DFT results

| Compound | Symmetry | Method | Minimum optical phonon frequency ω_min at the Γ point (imaginary modes negative) [1/cm] |
|---|---|---|---|
| MoSi5C6 | P3m1 | DFT-r2SCAN | 94.26 |